Within r2SCAN on HSE06 geometries, a Ta atom occupying a Sn lattice site neighboring a Zn atom occupying a Sn lattice site in tetragonal rutile SnO2 (charge 0, spin 1/2, about Cs symmetry, nucleus: Sn with 6 O at 2.00 to 2.17 Å, 2.17 Å from the atom with the most spin) (remark: the isotropic part lacks core polarization) is found to have an a_iso(¹¹⁹Sn) of 125 MHz and an anisotropic ¹¹⁹Sn hyperfine coupling constant b (A∥ = a + 2b) of 6.01 MHz.